zinc-blende ZnSe, Al–N complex (Al<sub>Zn</sub>–N<sub>Se</sub>), trigonal C_3v center, charge q = 0
functional: HSE06 at r2SCAN's lattice
defect bond length d_Al-N from a single-k-point calculation in the 64-site supercell: 1.850 angstrom

zinc telluride (space group No. 216), Al–N complex (Al<sub>Zn</sub>–N<sub>Te</sub>), trigonal C_3v center, charge q = 0
functional: r2SCAN
remark: further local modes may be missing
defect bond length d_Al-N from a single-k-point calculation in the 64-site supercell: 1.873 angstrom
net spin magnetic moment: 0 Bohr magnetons